Calculated properties

## a-Ga-Zn-O (cation ratio Ga:Zn = 1:2), Zn atom (bonded to 4 O; 3.24 Å from the defect) at an O vacancy holding two H (charge 0; as two H on metals; the missing O was bonded to 1 Ga and 3 Zn; nearest metals Ga at 1.8 Å, Zn at 2.1 Å, Zn at 2.2 Å, Zn at 3.1 Å and Zn at 3.2 Å)
LAK on r²SCAN geometries results
remark: such values missed their lab check; a learned potential made the glass; includes a lasting rearrangement of the glass
⁶⁷Zn quadrupole coupling constant (C_Q): 38.5 MHz

## ordered Hf0.5Zr0.5O2 (Pc, monoclinic), (W_{Hf} + H_{i}) complex, N↑ − N↓ equivalent to 1 μB at q = +2 and 2 μB at q = +1, higher-lying local minimum at q = +1
DFT-HSE06 results
remark: the pair isn't bound at some charges; the host also self-traps holes; from an extrapolated curve; such barriers missed their lab check, and real ones can be far lower
classical hole-capture energy barrier from the crossing of the configuration-coordinate curves, initial charge +1: 1.61 eV

## isolated slab with 6 metal-atom layers built from bulk P42/nmc Hf0.5Zr0.5O2 in the (101) orientation, indexing cell 3.6 × 3.6 × 5.2 Å, Hf–Zr alternating-plane order, bare faces, 1 Mg-for-Hf and 1 O vacancy per 45 Å² cell, dopants in the second cation layer from the surface
PBEsol on r²SCAN+rVV10 geometries results
remark: the same calculation in r2SCAN+rVV10 missed its lab check; the doped film is only metastable; includes the doped film's leaving its phase with the dopants in the middle
segregation energy relative to the film centre, negative if favourable: -0.196 eV per Mg

## diamond (carbon), Pd_{C} defect, charge -2, spin 1, about C3v symmetry, nucleus: Pd with 12 C at 1.88 to 2.56 Å, part of the defect and with the most spin
DFT-HSE06 results
remark: transition-metal guests' couplings missed their lab check; the orbital term is left out, and may be large
anisotropic hyperfine parameter b for ¹⁰⁵Pd (A∥ = a + 2b): 21.0 MHz